{"compound": "Mg7In2(0001) slab", "space_group": "P-31m", "system": "7.8 Å thin film", "method": "WC", "surface energy [J/m²]": 0.69}
{"compound": "MgAgZn2(100) slab", "space_group": "I-4m2", "system": "6.1 Å thin film", "method": "PBEsol", "remark": "doubtful: the cell's symmetry or starting geometry may have kept it from a lower structure", "surface energy [J/m²]": 1.03}
{"compound": "Y3Ru2Zn(110) slab", "space_group": "P4/mmm", "system": "9.6 Å thin film", "method": "BEEF-vdW", "remark": "doubtful: it includes the strain energy of another functional's geometry", "surface energy [J/m²]": 1.38}
{"compound": "KCuS(001) slab", "space_group": "Pnma", "system": "9.3 Å thin film", "method": "PBEsol", "surface energy [J/m²]": 0.38}
{"compound": "Ag2SnSTe2(100) slab", "space_group": "Cmc2_1", "system": "19.9 Å thin film", "method": "rev-vdW-DF2", "remark": "doubtful: it includes the strain energy of another functional's geometry", "surface energy [J/m²]": 0.21}
{"compound": "ZrCuGeAs(100) slab", "space_group": "P4/nmm", "system": "3.7 Å thin film", "method": "r²SCAN", "surface energy [J/m²]": 1.35}
{"compound": "NiAuSnSb(11-20) slab", "space_group": "P3m1", "system": "6.2 Å thin film", "method": "optB86b-vdW", "remark": "doubtful: it includes the strain energy of another functional's geometry", "surface energy [J/m²]": 1.04}
{"compound": "ordered Zr0.2Ti0.8(110) slab", "space_group": "I4/m", "system": "13.9 Å thin film", "method": "PBEsol", "surface energy [J/m²]": 2.05}
{"compound": "La3ZnIn2(11-20) slab", "space_group": "P-3m1", "system": "8.1 Å thin film", "method": "HISS", "remark": "doubtful: it includes the strain energy of another functional's geometry", "surface energy [J/m²]": 0.88}
{"compound": "TiPtAu(110) slab", "space_group": "I4mm", "system": "11.8 Å thin film", "method": "HISS+SOC", "remark": "doubtful: it includes the strain energy of another functional's geometry", "surface energy [J/m²]": 1.71}
{"compound": "FePt8", "space_group": "I4/mmm", "system": "(110) surface, 11.7 Å film", "method": "PBEsol", "surface energy [J/m²]": 2.15}
{"compound": "MgTiCuIn(110) slab", "space_group": "P4mm", "system": "8.5 Å thin film", "method": "BEEF-vdW", "remark": "doubtful: it includes the strain energy of another functional's geometry", "surface energy [J/m²]": 1.05}
{"compound": "AuInSn2(11-20) slab", "space_group": "R3m", "system": "6.5 Å thin film", "method": "PBEsol", "surface energy [J/m²]": 0.44}
{"compound": "lead disulfide(001) slab", "space_group": "Pa-3", "system": "10.3 Å thin film", "method": "PET-MAD-S 1.6 (machine-learned potential)", "surface energy [J/m²]": 0.18}
{"compound": "Cs2K2CdP2", "space_group": "R-3m", "system": "(11-20) surface, 8.6 Å film", "method": "HSE06", "surface energy [J/m²]": 0.25}
{"compound": "TiCoAl4(010) slab", "space_group": "Amm2", "system": "7.8 Å thin film", "method": "r²SCAN", "surface energy [J/m²]": 1.69}